Simulation summary

ordered Ba0.25Sr0.75Ir in Pm, no. 6 by r2SCAN → density of states within about 0.4 eV of the Fermi energy 0.500 states/eV per atom, mixing energy relative to BaIr and SrIr in the Pnma structure 4.322 meV/atom
ZrNbV4 in F-43m, Ta substituting for V, 1 in 16 by r2SCAN → a 7.265 angstrom, average distance from the dopant site to its 6 nearest neighbors 2.665 angstrom, ΔV_atom/V_atom 1.469 %